DFT results

compound & symmetry & experimental value & theory & result \\
\hline
K$_{4}$Li$_{2}$TiGe$_{4}$O$_{13}$ & P4nc & - & r²SCAN & electric field gradient (EFG) V$_{zz}$ at germanium nuclei -9.39 ×10²¹ V/m²; germanium electric field gradient (EFG) asymmetry parameter 0.71; magnitude of C$_{Q}$(Ge) 44.5 MHz; highest-frequency Ge NQR line 7.10 MHz \\
antiperovskite Ce3AlN & Pm-3m & - & r²SCAN & volume-normalized absorption cross section of a small nanosphere in water (400–700 nm) 22 μm²/μm³; volume-normalized absorption cross section of a small nanosphere in water (700–1350 nm) 4.4 μm²/μm³ \\
Ni$_{3}$Pt$_{2}$Cu$_{2}$ & C2/m & - & r²SCAN & compression modulus 200 GPa \\
Ca$_{2}$PdAg & Fm-3m & - & r²SCAN & imaginary part of the dielectric constant due to interband transitions at 3 eV 5.3; imaginary part of the dielectric constant due to interband transitions at 5 eV 4.2 \\
TiV5Pd2 & P-4m2 & - & r²SCAN & real permittivity ε′ at 633 nm -10; ε″(633 nm) 32 \\
LiLa$_{2}$Pt$_{4}$Ge$_{3}$ & P-4m2 & - & r²SCAN & La 5d partial density of states at the Fermi level per eV per La atom 0.65; La 4f partial density of states at the Fermi level per eV per La atom 0.079; Pt 5d partial density of states at the Fermi level per eV per Pt atom 0.33; Ge 4s partial density of states at the Fermi level per eV per Ge atom 0.035; Ge 4p partial density of states at the Fermi level per eV per Ge atom 0.40 \\
MnFeCl4 & C2/m & - & r2SCAN+U+rVV10 & net magnetic moment μ 0.2 μ_B/atom \\
Rb$_{3}$HS & P-1 & - & HSE06 & theoretical E$_{g}$^dir 3.83 eV; theoretical E$_{gap}$ with SO coupling 3.71 eV \\
BaGe$_{2}$S$_{5}$ & Fd-3m & - & r2SCAN+rVV10 & density of states effective mass for electrons 3.7 m0; N$_{c}$ at 300 K 1.7e+20 cm⁻³; energy difference between the first and second conduction bands 0.00 eV; effective mass (holes) 1.1 m0; density of states effective mass of holes 3.3 m0; effective density of states in the valence band at 300 K 1.5e+20 cm⁻³ \\
SrAuZn$_{2}$Ga & Imm2 & - & r²SCAN & imaginary part of the dielectric constant due to interband transitions at 3 eV 5.9; imaginary part of the dielectric constant due to interband transitions at 5 eV 6.2 \\
2H-molybdenum ditelluride & P6$_{3}$/mmc & band gap = 1.0 eV (indirect, bulk) & r2SCAN + spin-orbit coupling & r2SCAN band gap with spin-orbit coupling 0.87 eV \\
Hf$_{3}$Rh$_{2}$Al$_{3}$ & P-62m & - & r²SCAN & electric field gradient (EFG) V$_{zz}$ at aluminum nuclei -2.05 ×10²¹ V/m²; aluminum electric field gradient (EFG) asymmetry parameter 0.70; magnitude of C$_{Q}$(Al) 7.27 MHz; highest-frequency Al NQR line 2.02 MHz \\
BaMnV2O8 & P-3 & - & r2SCAN+U & Ba 5p electron count per atom (filled states) 5.9; DOS-weighted average of E − E$_{VBM}$ over occupied Ba 5p states -10.00 eV; Mn 3d electron count per atom (filled states) 4.7; DOS-weighted average of E − E$_{VBM}$ over occupied Mn 3d states -3.75 eV; V 3d electron count per atom (filled states) 2.9; DOS-weighted average of E − E$_{VBM}$ over occupied V 3d states -2.82 eV \\
Mn$_{5}$O$_{9}$F & P1 & - & r2SCAN+U+rVV10 & Mn 3d electron count per atom (filled states) 4.8; DOS-weighted average of E − E$_{VBM}$ over occupied Mn 3d states -4.65 eV; O 2p electron count per atom (filled states) 4.9; DOS-weighted average of E − E$_{VBM}$ over occupied O 2p states -3.80 eV; F 2p electron count per atom (filled states) 5.6; DOS-weighted average of E − E$_{VBM}$ over occupied F 2p states -5.78 eV \\
Sr2InNpO6 & P21/c & - & r2SCAN+U & average Sr Bader charge 1.62 e; average In Bader charge 1.96 e; average Np Bader charge 2.64 e; average O Bader charge -1.31 e \\
Y$_{8}$Sb$_{3}$Te$_{4}$S & R-3m & - & r2SCAN+rVV10 & Te 5s electron count per atom (filled states) 1.6; occupied Te 5s band center relative to the Fermi level -12.57 eV; Te 5p electron count per atom (filled states) 4.6; occupied Te 5p band center relative to the Fermi level -4.20 eV; S 3p electron count per atom (filled states) 4.6; occupied S 3p band center relative to the Fermi level -5.39 eV \\